Within r2SCAN, Ca2Rb3Cl2F5 in I4/mmm, no. 139 is found to have a hole mass (in the ab plane) of 2.1 m_e.
BaC2O4 in P-1 was studied in r2SCAN, where its hole mass (at 26° from [10−1]) equals 1.4 m_e, its hole mass (at 19° from the normal to the ac plane) equals 3.1 m_e and its hole mass (at 15° from [111]) equals 7.6 m_e.
CuCaCl3 in C2/c, no. 15 was studied in r²SCAN+rVV10, where its hole mass (along c) equals 2.0 m_e.
MoCu2O5 in C2/m, no. 12 was studied in r2SCAN, where its hole mass (along b) equals 3.0 m_e, its hole mass (along a) equals 6.2 m_e and its hole mass (normal to the ab plane) equals 9.6 m_e.
Within r²SCAN+rVV10, C6H18AsCl2NSi2 in P-1, no. 2 is found to have a hole mass (at 11° from [10−1]) of 3.5 m_e, a hole mass (at 14° from [101]) of 7.7 m_e and a hole mass (at 11° from the normal to the ac plane) of 20 m_e.
CoK2Cl2F4 in C2/m, no. 12 was studied in r²SCAN+U, where its hole mass (along b) equals 6.6 m_e, its hole mass (at 4° from the normal to the bc plane) equals 16 m_e and its hole mass (at 4° from c) equals 23 m_e.
Within r²SCAN+U+rVV10, InMnBr2Cl in P21/m, no. 11 is found to have a hole mass (along b) of 5.0 m_e, a hole mass (along c) of 5.3 m_e and a hole mass (normal to the bc plane) of 13 m_e.
Within r2SCAN, TmLuCu2O2Se2 in P4mm is found to have a hole mass (in the ab plane) of 0.59 m_e and a hole mass (along c) of 3.1 m_e.
Within r²SCAN+rVV10, HfHg3Te2F6 in P-3m1, no. 164 is found to have a hole mass (in the ab plane) of 2.4 m_e and a hole mass (along c) of 0.76 m_e.
Sn3MnCs2O8 in R3m, no. 160 was studied in r²SCAN+U, where its hole mass (in the ab plane) equals 2.0 m_e.
CuSb2Xe2F16 in P21/c was studied in r²SCAN+rVV10, where its hole mass (along a) equals 13 m_e.
YMn2O5 in Pbam was studied in r²SCAN+U, where its hole mass (along c) equals 4.3 m_e and its hole mass (along a) equals 4.3 m_e.
Ru2Sm5O12 in C2/m, no. 12 was studied in r2SCAN, where its hole mass (along b) equals 1.3 m_e and its hole mass (at 2° from c) equals 17 m_e.
Within r2SCAN, Li2SrOs2O7 in I4/mmm is found to have a hole mass (in the ab plane) of 0.98 m_e.
SrMgSn2Cl8 in P2/m was studied in r²SCAN+rVV10, where its hole mass (at 19° from [101]) equals 0.58 m_e, its hole mass (at 21° from [10−1]) equals 2.5 m_e and its hole mass (along b) equals 3.6 m_e.
Within r²SCAN+rVV10, C20H32O2Si4 in P-1, no. 2 is found to have a hole mass (at 14° from b) of 4.4 m_e and a hole mass (at 14° from the normal to the bc plane) of 5.7 m_e.